Simulation summary

Boltzmann equation in r2SCAN predicts that AgHg2InTe4 (I-42m, tetragonal) has a proportion of κL due to wave-like phonon tunnelling at 300 K (Boltzmann equation, r2SCAN) of 9.00 % and a mean ratio of phonon line width to phonon frequency at 300 K (DFT-BTE, r2SCAN) of 6.10 %.

Boltzmann equation in r2SCAN predicts that hexagonal WSi2 (P6222) has a proportion of κL due to wave-like phonon tunnelling at 300 K (Boltzmann equation, r2SCAN) of 1.55 %, a κph anisotropy ratio (max/min, 300 K, r2SCAN-BTE) of 1.42, a lattice contribution to the thermal conductivity along the least conducting axis at 300 K, calculated by solving the BTE with the r²SCAN functional of 12.61 W/(m K), a mean ratio of phonon line width to phonon frequency at 300 K (DFT-BTE, r2SCAN) of 0.72 % and a κl,avg at T = 300 K (r²SCAN) of 14.4 W/(m K). Measurements on WSi2 (I4/mmm) find a thermal conductivity of 47.7 W/(m K) (293 K).